Computed values

Q: What does LAK give for neutral antisite hafnium on the ruthenium sublattice in AlRuCrHf (No. 216) (32-atom supercell, referenced to the pure elements) (remark: doubtful: it includes the strain energy of another functional's geometry)?
A: The formation energy is 3.7 eV.

Q: What does DFT-r2SCAN give for P substituting for Ge (next to 4 Sn) in Si5Ge2Sn3 (Imm2) (1 in 6)?
A: The calculated largest energy gap near the Fermi level is 0.273 eV and the calculated highest occupied to lowest unoccupied eigenvalue gap is 0.000 eV.